DFT results

With optB88-vdW//r²SCAN+rVV10, we obtain for the reaction [C2H3O2]* + Mo(cht)(CO)3 → [C2H3O2]Mo(cht)(CO)2* + CO (Mo(cht)(CO)3 = tricarbonyl(cycloheptatriene)molybdenum) at a full inhibitor layer of acetic acid (bound by AcOH + OH* → C2H3O2* + H2O; 3.4 per nm²) on a-SiO$_{2}$ (4.1 OH/nm²) (1.45 nm² cell) (remark: not checked against measurements; an unconfirmed saddle; one patch of a glass that a learned potential made; the slab has a lower form) a TS energy relative to separated reactants of 0.60 eV and an activation energy E$_{a}$ referenced to the adsorbed state of 1.55 eV.